We ran PBEsol, with HSE06's band energies on HfSeS (P3m1) (carriers: holes) and found that its percentage of hole resistivity due to acoustic phonon scattering (rounded to the nearest 5%) is 0.0 % and its hole density-of-states effective mass (HSE06 bands) is 0.49 mₑ.